Calculated properties

Within DFT-PBEsol, the band of the twist of CH2 bonded to two C (the lower in wavenumber of 2 such; one mode per cell) at the reacting site after the step Ru(chd)(CO)3 → Ru(chd)(CO)2* + CO (chd = 1,3-cyclohexadiene) on alpha-cristobalite SiO2 (101) surface carrying 4.9 × 10¹⁴ single silanols/cm² (cell area 1.6 nm²) (remark: such values missed their lab check in r2SCAN+rVV10; the product may have lower forms) is found to have a harmonic wavenumber of 1156 cm-1.